Computed values

- TaNi2Ga [P4/mmm], constrained to the VNi2Ga lattice: AM05 computed band gap 0.00 eV